DFT-r2SCAN run on amorphous gallium zinc oxide with an atomic Ga:Zn ratio of 5:1, Ga atom (with a share of the trapped electrons; neighbours O at 1.85, 1.91 and 1.97 Å; nearest metal Ga at 2.40 Å; 1.56 Å from the defect) at an O vacancy with one H 2.2 Å away (charge -1; as H on metal; the missing O was bonded to 2 Ga and 1 Zn; the metals nearest to the vacant site are Ga at 1.4 Å, Ga at 1.6 Å, Zn at 2.4 Å, Ga at 2.7 Å and Zn at 3.1 Å) (remark: not checked against measurements; a learned potential made the glass; metals trap two of the electrons; without the cell's charged background, about 0.2 eV higher per unit of positive charge; with the core hole its sign may differ) finished: initial-state gallium 1s core-electron binding energy minus its mean value in the film without defects = -0.14 eV, initial-state Ga 1s core-level shift (CLS) from the same atom's binding energy in the pristine structure = -0.01 eV